With DFT-r2SCAN, we obtain for B diffusion along the Σ19 (116)[1-10] symmetric tilt grain boundary in bcc Mo (remark: this method missed its lab check) an E_m(B_i) along [1-10] of 1.37 eV.
With RPBE, we obtain for B diffusion in Ru (bulk) (remark: the same calculation in r2SCAN missed its lab check) an interstitial B migration barrier of 1.67 eV.